Simulation summary

cubic BN, C at an interstitial site (C_i), q = -1, 1 unpaired spin, defect density 1e20 cm⁻³, without phonon-carrier scattering | PBEsol (partly with r2SCAN force constants) + T-matrix and Boltzmann transport (remark: the same calculation in r2SCAN missed its lab check on dopants that give free carriers; the defect's scattering is probably a little low; leaves out scattering by the defect's spin or reorientation; from a small supercell, whose images affect the defect strongly) | mean phonon relaxation rate due to defect scattering at 3 THz: 0.50 ns⁻¹ | mean phonon relaxation rate due to defect scattering at 4 THz: 2.0 ns⁻¹ | mean phonon relaxation rate due to defect scattering at 6 THz: 36 ns⁻¹ | mean phonon relaxation rate due to defect scattering at 8 THz: 150 ns⁻¹ | mean phonon relaxation rate due to defect scattering at 12 THz: 130 ns⁻¹ | mean phonon relaxation rate due to defect scattering at 16 THz: 120 ns⁻¹
4H-SiC (space group P6_3mc), Nb incorporated on the Si sublattice (Nb_Si), 4H, site Si_k, q = -1, 2S = 2, n_def = 1 × 10²⁰ cm⁻³, no phonon-carrier scattering | PBEsol (partly with r2SCAN force constants) + T-matrix and Boltzmann transport (remark: the same calculation in r2SCAN missed its lab check on dopants that give free carriers; the defect's scattering is probably a little low; leaves out scattering by the defect's spin or reorientation; rough, as its electronic state depends on the k-points; sensitive to a small gap between the defect's levels) | mean phonon relaxation rate due to defect scattering at 2 THz: 1.2 ns⁻¹ | mean phonon relaxation rate due to defect scattering at 3 THz: 20 ns⁻¹ | mean phonon relaxation rate due to defect scattering at 4 THz: 270 ns⁻¹ | mean phonon relaxation rate due to defect scattering at 6 THz: 110 ns⁻¹ | mean phonon relaxation rate due to defect scattering at 8 THz: 100 ns⁻¹ | mean phonon relaxation rate due to defect scattering at 12 THz: 98 ns⁻¹
α-Al2O3, As incorporated on the O sublattice (As_O), charge state q = 0, spin S = 1/2, defect density 1×10²⁰ cm⁻³ | r2SCAN + T-matrix and Boltzmann transport (remark: this method missed its lab check; leaves out scattering by the defect's spin or reorientation) | mean phonon relaxation rate due to defect scattering at 2 THz: 2.9 ns⁻¹ | mean phonon relaxation rate due to defect scattering at 3 THz: 47 ns⁻¹ | mean phonon relaxation rate due to defect scattering at 4 THz: 150 ns⁻¹ | mean phonon relaxation rate due to defect scattering at 6 THz: 260 ns⁻¹ | mean phonon relaxation rate due to defect scattering at 8 THz: 200 ns⁻¹ | mean phonon relaxation rate due to defect scattering at 12 THz: 210 ns⁻¹